Calculated properties

LDA gives wurtzite-type AlN with lanthanum substituted on 16.7% of the cation sites (fully relaxed Al40La8N48 supercell, one special quasi-random structure) a vL along c at constant D of 8.58 km s⁻¹.
LDA predicts that wurtzite ZnO with Mg on 50% of the cation sites ((0001) film at -2% biaxial strain, one quasi-random Zn24Mg24O48 cell) (remark: not checked against measurements) has a vL along c at constant D of 7.59 km s⁻¹.
LDA gives wurtzite Al0.75Sc0.25N with 8.33% Hf on the cation sublattice and 8.33% C on the anion sublattice (fully relaxed Al32Sc12Hf4C4N44 supercell, one special quasi-random structure) a vL along c at constant D of 7.92 km s⁻¹.
HSE06 predicts that wurtzite Al0.75Sc0.25N with Mg on 4.17% of the cation sites and Hf on 4.17% of the cation sites (stress-free, one quasi-random Al32Sc12Hf2Mg2N48 cell) has a vL along c at constant D of 8.58 km s⁻¹.